* TiZrInGa (P4mm): SevenNet-l3i5 (machine-learned potential) (remark: doubtful: it relaxed to a cell whose proportions differ from the given one's by over 8%) elastic constant C44 30.46 GPa, polycrystalline Poisson's ratio ν (Hill average) 0.409, longitudinal sound speed in the polycrystalline material 4.151 km s⁻¹, polycrystalline transverse sound velocity 1.631 km s⁻¹, θD from elastic constants 205.9 K
* LiCa2AgBr6 (R3): DFT-r2SCAN volume per atom 28.9 Å^3/atom
* Cu3AlGa2O6 (C2/m): GW (G0W0@r2SCAN) calculated energy gap 2.71 eV
* CsNaMgSe2 (I-4m2): PET-OMAD-S (machine-learned potential) lowest Γ-point phonon frequency excluding acoustic modes (imaginary reported as negative) 41.85 cm-1